Computed values

N at the Σ3 (112)[1-10] symmetric tilt grain boundary in bcc W (most stable interstitial site, one solute atom per 0.74 nm²) was studied in r2SCAN (remark: this method missed its lab check), where its E_seg relative to an interstitial site in bulk W (negative if bound) equals -1.84 eV.